First-principles data

compound; system; functional; remark; ¹¹⁵In nuclear quadrupole coupling constant (C_Q) [MHz]; asymmetry parameter of the nuclear quadrupole interaction
amorphous indium zinc oxide with an atomic In:Zn ratio of 2:1; In atom (bonded to 6 O at 2.14 to 2.42 Å), defect-free, melt-quenched sample 8; r2SCAN; "such values missed their lab check, which had only other elements; a learned potential made the glass"; 214; 0.81